DFT results

reduced-density amorphous InGaZnO4 (ρ = 4.75 g cm⁻³), O atom (neighbours Ga at 1.88 Å (which has 4 O), In at 2.04 Å (4 O), In at 2.19 Å (4 O); 3.09 Å from the defect) at an O vacancy (charge +2; the missing O was bonded to 1 In, 1 Ga and 1 Zn; nearest metals In at 2.4 Å, Zn at 2.5 Å, Ga at 3.0 Å, Ga at 3.4 Å and Zn at 3.8 Å), convolved with a 1 eV broadening function, energies calibrated on the observed peak of ZnO by LAK with a full core hole on r2SCAN geometries (remark: such values missed their lab check; a learned potential made the glass; includes a lasting rearrangement of the glass) => photon energy at which the O K-edge absorption cross section first reaches 0.25 Mb 530.77 eV, intensity-weighted mean energy of the O K-edge absorption (528–548 eV) 538.08 eV, position of the 1st of 2 absorption peaks at the O K edge 534.1 eV, position of the 2nd of 2 oxygen K-edge absorption peaks 540.5 eV